DFT results

r2SCANh gives Cs7In5Si6O22 (#6) a calculated band gap of 3.0 eV.